At the r2SCAN+rVV10 level, Co2TeBr2 (I-4m2) shows an enthalpy of formation of -0.30 eV per atom. At the DFT (r2SCAN) level, FeCo5In2N2 (I4/mmm) shows an enthalpy of formation of -0.01 eV per atom. At the DFT (r2SCAN) level, PdFe5 (F-43m, No. 216) shows an enthalpy of formation of 0.12 eV per atom. At the DFT (r2SCAN) level, Sr2MgIn2N4 (P21/c) shows an enthalpy of formation of -0.56 eV per atom. According to r2SCAN+U, Fe9Mg3O16 (I-42d, No. 122) has an enthalpy of formation of -1.96 eV per atom. According to DFT (r2SCAN), Zr5TiN2 (Pmn21) has an enthalpy of formation of -1.03 eV per atom. At the DFT (r2SCAN) level, YSr2PSe6 (I4/mcm, No. 140) shows an enthalpy of formation of -1.26 eV per atom. According to r2SCAN+rVV10, TaRuO5 (C2, No. 5) has an enthalpy of formation of -2.08 eV per atom.